MoTiN₂ (No. 187) by r2SCAN -> N(E) within ~0.4 eV of E_F 0.291 states/eV per atom
WZrC₂ (No. 187), (112̄0) surface, 9.1 Å thick film by WC -> work function Φ 3.02 eV